## C8H7IO2Ru (P-1)
DFT-HSE06 results
calculated minimum direct band gap: 3.44 eV
calculated band gap including spin-orbit coupling: 3.32 eV
calculated minimum direct band gap with spin-orbit coupling: 3.32 eV

## BaCu3O4 (Cmmm)
DFT-HSE06 results
calculated minimum direct band gap: 3.29 eV

## Cd2PtPuO6 (C2/m)
DFT-HSE06 results
calculated minimum direct band gap: 1.64 eV

## CrSAt (Pmmn)
DFT-HSE06 results
calculated minimum direct band gap: 1.11 eV

## Na2MgRhO4 (P2/m)
DFT-HSE06 results
calculated minimum direct band gap: 1.16 eV

## Fr2KInCl6 (Fm-3m)
DFT-HSE06 results
calculated minimum direct band gap: 5.13 eV
calculated band gap including spin-orbit coupling: 5.10 eV
calculated minimum direct band gap with spin-orbit coupling: 5.10 eV

## C15H18Cl2O3 (P-1)
DFT-HSE06 results
calculated minimum direct band gap: 5.20 eV
calculated band gap including spin-orbit coupling: 5.17 eV

## Rb2TlHoF6 (I4/m)
DFT-HSE06 results
remark: 4f levels left out
calculated minimum direct band gap: 6.21 eV

## BaVSi2O7 (I4/m)
DFT-HSE06 results
calculated minimum direct band gap: 4.19 eV

## CaMnOS (P63mc)
DFT-HSE06 results
calculated minimum direct band gap: 3.72 eV

## RbLiTeO4 (I-4)
DFT-HSE06 results
calculated minimum direct band gap: 4.96 eV
calculated band gap including spin-orbit coupling: 4.95 eV
calculated minimum direct band gap with spin-orbit coupling: 4.95 eV

## PbCuCmSe3 (Cmcm)
DFT-HSE06 results
calculated minimum direct band gap: 2.08 eV
calculated band gap including spin-orbit coupling: 1.64 eV

## KTlNbCl6 (P-31c)
DFT-HSE06 results
calculated minimum direct band gap: 1.57 eV

## Pb2PtBr8 (C2/m)
DFT-HSE06 results
calculated minimum direct band gap: 2.23 eV
calculated band gap including spin-orbit coupling: 1.97 eV
calculated minimum direct band gap with spin-orbit coupling: 2.18 eV

## AgBi2PuO8 (C2/m)
DFT-HSE06 results
calculated minimum direct band gap: 0.65 eV

## RbAgCo2Cl6 (C2/c)
r2SCAN+U+rVV10 results
calculated minimum direct band gap: 2.46 eV

## Cs2Ce3S6 (C2/m)
DFT-HSE06 results
calculated minimum direct band gap: 1.39 eV

## W3MoSe2S6 (P3m1)
DFT-HSE06 results
calculated minimum direct band gap: 1.07 eV
calculated band gap including spin-orbit coupling: 0.78 eV
calculated minimum direct band gap with spin-orbit coupling: 0.78 eV

## CaMn2Si4O12 (P1)
r2SCAN+U results
calculated minimum direct band gap: 1.07 eV

## ScGaF6 (Fm-3m)
DFT-HSE06 results
calculated minimum direct band gap: 9.28 eV
calculated band gap including spin-orbit coupling: 9.27 eV

## TlCu(CO3)(OH) (P63/m)
DFT-HSE06 results
calculated minimum direct band gap: 4.29 eV
calculated band gap including spin-orbit coupling: 3.89 eV

## CaB2C2 (I4/mcm)
GW (G0W0 from r2SCAN) results
calculated minimum direct band gap: 1.62 eV
Z_VBM: 0.75
quasiparticle renormalization factor Z at the CBM: 0.77

## Cs4PuF7 (C2/m)
DFT-HSE06 results
calculated minimum direct band gap: 3.27 eV

## MgPt3(SO4)6 (R3)
DFT-HSE06 results
calculated minimum direct band gap: 2.17 eV

## KNa2AlH6 (R3)
DFT-HSE06 results
calculated minimum direct band gap: 4.31 eV
calculated band gap including spin-orbit coupling: 3.85 eV

## Cs2LiPuBr6 (P-3m1)
DFT-HSE06 results
calculated minimum direct band gap: 3.54 eV

## CsTl2SbBr6 (R3)
DFT-HSE06 results
calculated minimum direct band gap: 3.55 eV
calculated band gap including spin-orbit coupling: 3.16 eV
calculated minimum direct band gap with spin-orbit coupling: 3.23 eV

## Cs2AgMnS4 (Fddd)
DFT-HSE06 results
calculated minimum direct band gap: 1.06 eV

## PrBi2O4I (P4/mmm)
DFT-HSE06 results
remark: 4f levels left out
calculated minimum direct band gap: 2.46 eV

## AgCu4(PO4)3 (C2/c)
DFT-r2SCAN results
calculated minimum direct band gap: 1.08 eV

## Ba2CaSb2 (Ibam)
r2SCAN+rVV10 results
calculated minimum direct band gap: 0.90 eV
calculated band gap including spin-orbit coupling: 0.84 eV

## Ba2SrB2S6 (C2/m)
DFT-HSE06 results
calculated minimum direct band gap: 3.12 eV
calculated band gap including spin-orbit coupling: 3.09 eV